{"formula": "Ti contact to Ga2AsSb(001)", "xc": "r2SCAN", "interfacial energy [J/m^2]": -0.770}